We ran HSE06 with independent particles on ZnAl2Te4 (Pc) and found that its electronic dielectric constant ε∞ (HSE06, IPA) is 6.87 and its α at 193 nm based on the HSE06 electronic structure is 153.84 per μm.